Calculated properties

PBE gives tetragonal CsCu₄Se₃ (space group P4/mmm, No. 123) a total magnetic moment per atom of 0.00 Bohr magnetons per atom.

r2SCAN predicts that tetragonal Ba₂InO₃Cl (space group P4/nmm, No. 129) has a total magnetic moment per atom of 0.00 Bohr magnetons per atom.

PBEsol gives K2H2TeO5 (space group P-1) a total magnetic moment per atom of 0.00 Bohr magnetons per atom.

r²SCAN+rVV10 gives Ba3NiSi (space group P-6m2) a total magnetic moment per atom of 0.23 Bohr magnetons per atom.

optB86b-vdW gives monoclinic HgGa₂SeS₃ (space group P2, No. 3) a total magnetic moment per atom of 0.00 Bohr magnetons per atom.

r²SCAN+rVV10 predicts that trigonal Cd₂I₃ (space group P-3m1, No. 164) has a total magnetic moment per atom of 0.00 Bohr magnetons per atom.

r²SCAN+rVV10 gives Li2PtBi (space group F-43m) a total magnetic moment per atom of 0.00 Bohr magnetons per atom.

PBE gives tetragonal MgCr₂Ge₂ (space group I4/mmm, No. 139) a total magnetic moment per atom of 0.00 Bohr magnetons per atom.

r2SCAN gives monoclinic TaReO₆ (space group P2₁, No. 4) a total magnetic moment per atom of 0.00 Bohr magnetons per atom.

vdW-DF3-opt2 gives trigonal Cs₂F (space group P-3m1, No. 164) a total magnetic moment per atom of 0.00 Bohr magnetons per atom.

r2SCAN predicts that PaSiSe (space group I4/mmm) (remark: the magnetic order is undecided) has a total magnetic moment per atom of 0.05 Bohr magnetons per atom.

r2SCAN predicts that antiferroelectric Pb₂MgWO₆ has a total magnetic moment per atom of 0.00 Bohr magnetons per atom.

r2SCAN gives rhombohedral Th₃C₂NF (space group R-3m, No. 166) a total magnetic moment per atom of 0.00 Bohr magnetons per atom.

r²SCAN+rVV10 predicts that hexagonal ordered Ga₀.₇₅Al₀.₂₅As (space group P6₃mc, No. 186) has a total magnetic moment per atom of 0.00 Bohr magnetons per atom.

r2SCAN predicts that V3Zn2Ga7 (space group P4/mmm) (remark: the magnetic order is undecided) has a total magnetic moment per atom of 0.04 Bohr magnetons per atom.

r²SCAN+rVV10 gives orthorhombic CsPaO₃ (space group Cmmm, No. 65) a total magnetic moment per atom of 0.00 Bohr magnetons per atom.